Cs$_2$FeCdC$_6$N$_6$ (#225) (at 2 GPa) was studied in mBEEF, where its computed band-gap energy equals 5.14 eV.
Within DFT-HSE06, Y$_2$NiAg (#38) is found to have a computed band-gap energy of 0.00 eV.
Ba$_2$Mg$_3$Al (#166) was studied in HISS, where its computed band-gap energy equals 0.00 eV.
La$_3$O$_4$I (#123) (on the lattice of La3O4At) was studied in DD-PBE0+SOC, where its computed band-gap energy equals 4.68 eV.
ordered Hf$_{0.5}$Zr$_{0.5}$S$_{1.5}$Se$_{0.5}$ (#6) (+2% uniaxial strain along [001]) was studied in HSE06+D3, where its computed band-gap energy equals 1.61 eV.
Within DFT-HSE06, TiGa$_3$N$_4$ (#221) is found to have a computed band-gap energy of 0.00 eV.
Within evGW0@r2SCAN, ordered Ga$_{0.8}$Al$_{0.2}$As$_{0.4}$Sb$_{0.6}$ (#44) is found to have a computed band-gap energy of 1.03 eV.
Within r2SCAN+SOC, Zr$_3$WIn$_2$C$_2$ (#156) is found to have a computed band-gap energy of 0.00 eV.
Within DD-r2SCANH, In3GaAl2N6 (P3m1) (+1.2% biaxial strain in the (0001) plane) is found to have a computed band-gap energy of 2.00 eV.
Zr$_2$PbO$_2$ (#139) was studied in DFT-HSE06, where its computed band-gap energy equals 0.00 eV.
Within DD-RSH-CAM, GaAlNAs (#9) (on the lattice of GaAlNP) is found to have a computed band-gap energy of 2.13 eV.
Within HSEsol, CdSnSe$_2$ (#123) (on the lattice of CdHgSe2) is found to have a computed band-gap energy of 0.00 eV.
Au$_2$HgSnTeSe$_3$ (#8) was studied in DFT-PBEsol, where its computed band-gap energy equals 0.00 eV.
CsYZnSe$_3$ (#63) (on the lattice of CsYCdSe3) was studied in vdW-DF3-opt2, where its computed band-gap energy equals 2.02 eV. When unstrained CsYZnSe3 (orthorhombic, Cmcm) is measured, the band gap is 2.29 eV (single crystal, (001) face).
Within DFT-HSE06, ordered Mg$_{0.5}$Zn$_{0.5}$O (#123) (+1% uniaxial strain along [110], other dimensions held) is found to have a computed band-gap energy of 3.37 eV. When Mg0.5Zn0.5O (alloy) is measured, the band gap is 4.5 eV (film).
Within DFT-r2SCAN, K$_2$PbSb$_2$ (#72) is found to have a computed band-gap energy of 0.19 eV.